First-principles data

Formula  Space group  System  Method  E_form [eV per atom]
tetragonal Rb4BiBr3  I41/acd, No. 142  -  r2SCAN+rVV10  -1.58
tetragonal ZnGe3As2  I-4m2, No. 119  -  rev-vdW-DF2  -0.08
monoclinic NaCr2O4  C2/m, No. 12  -  DFT-r2SCAN  -2.22
triclinic Ag3Co2F7  P-1, No. 2  -  r2SCAN+U  -1.74
tetragonal Li2FeSiO4 (lithium iron silicate)  I-42m, No. 121  -  r2SCAN+U  -2.48
triclinic Hg3Re2O8  P-1, No. 2  nonmagnetic calculation  r2SCAN+rVV10  -1.31
tetragonal LaAgBi2  P4/nmm, No. 129  -  r2SCAN+rVV10  -0.70
Ruddlesden-Popper Ba2RuO4  -  -  DFT-r2SCAN  -2.30
monoclinic MnS2O7  C2, No. 5  -  r2SCAN+rVV10  -1.57
tetragonal Li4N2(CN2)  P4/mmm, No. 123  -  DFT-r2SCAN  -0.54
cubic Ru2SiTe4  Fd-3m, No. 227  -  DFT-r2SCAN  -0.03
orthorhombic Sr7P2N8  Cmce, No. 64  -  DFT-r2SCAN  -0.94
hexagonal Co3Zn  P63/mmc, No. 194  -  DFT-PBE  0.05
cubic K4VI6  Im-3m, No. 229  -  r2SCAN+rVV10  -1.40
Pt6Ga2Al7  R-3  -  DFT-r2SCAN  -0.98
tetragonal MnTiO4  P-421m, No. 113  -  r2SCAN+U  -2.55